DFT results

formula  symmetry  system  theory  result
MgZn3S2Te2  Pm  -  PBEsol  lowest optical phonon frequency at Γ (imaginary shown as negative) 32.66 cm⁻¹
ScNi2Si2  I4/mmm  -  PBEsol  lowest optical phonon frequency at Γ (imaginary shown as negative) 171.9 cm⁻¹
trigonal ordered Cs0.5Rb1.5KAs  No. 156  P = 2 GPa  r2SCAN  lowest optical phonon frequency at Γ (imaginary shown as negative) 40.05 cm⁻¹
GaSCl  R3m  -  rev-vdW-DF2  lowest optical phonon frequency at Γ (imaginary shown as negative) 63.52 cm⁻¹; average κL at 300 K 5.011 W/m-K; κph(300 K) perpendicular to the c axis 6.674 W/m-K; directionally averaged lattice thermal conductivity at 300 K without isotope scattering 5.142 W/m-K
rhombohedral CdSiN2  No. 166  -  PBEsol  lowest optical phonon frequency at Γ (imaginary shown as negative) 116.3 cm⁻¹
orthorhombic Au2HgGeS2Te2  No. 42  -  r2SCAN  lowest optical phonon frequency at Γ (imaginary shown as negative) -32.50 cm⁻¹
IrSi2  Cmce  -  HSE06  lowest optical phonon frequency at Γ (imaginary shown as negative) 105.4 cm⁻¹
trigonal B3N2As  No. 156  in the unit cell of B3N2P  PBEsol  lowest optical phonon frequency at Γ (imaginary shown as negative) 170.2 cm⁻¹
D022 TaNi3  -  (001) plane strained biaxially by -1.2%  HSE06  lowest optical phonon frequency at Γ (imaginary shown as negative) 159.7 cm⁻¹
double perovskite LiLa2NbO6  -  -  HSE06  lowest optical phonon frequency at Γ (imaginary shown as negative) 66.53 cm⁻¹
trigonal ordered In0.5Ga0.5P0.75As0.25  No. 156  -  PBEsol  lowest optical phonon frequency at Γ (imaginary shown as negative) 44.22 cm⁻¹
orthorhombic Ta3MoAsP3  No. 38  -  PBEsol  lowest optical phonon frequency at Γ (imaginary shown as negative) 89.24 cm⁻¹; e-ph coupling constant 0.229; electronic MFP λe (T = 300 K) 8.891 nm